DFT results

Q: What does PBEsol give for the band of the antisymmetric C-H stretch of CH3 bonded to C (2 modes per cell) at the reacting site after the step Si-H* + Si(nPr)(OMe)3 → Si-Si(nPr)(OMe)2* + MeOH on H-terminated Si(100)-(2×1) (one H per dimer atom) (1.2 nm² supercell) (remark: the product may have lower forms)?
A: The harmonic wavenumber (intensity-weighted mean) is 3019 cm-1.